DFT results

compound, space group, method, lowest optical-branch frequency at the BZ center (negative for an imaginary mode) [cm^-1], directionally averaged lattice thermal conductivity κ_L at room temperature [W/(m·K)], 300 K lattice thermal conductivity (LTC) transverse to the c axis [W/(m·K)], phonon thermal conductivity along the c-axis at room temperature [W/(m·K)], orientation-averaged phonon thermal conductivity at room temperature for isotopically pure material [W/(m·K)]
ScGa2AlN4, P-4m2, PET-OMat-S (machine-learned potential), 128.1, 59.83, 72.97, 33.55, 62.51